Computed values

Y-Sc-Ag compound Y₂ScAg (P4mm, no. 99), on the lattice of Y2ScZn
functional: HSE06
density of states within about 0.2 eV of the Fermi level: 1.237 states/eV per atom
mean Fermi velocity: 2.602 10⁵ m/s

vacancy-ordered double perovskite rubidium hexachlorotitanate (Fm-3m, no. 225)
functional: r2SCAN
formation energy: -2.12 eV per atom
experimental value: formation enthalpy -1767 kJ/mol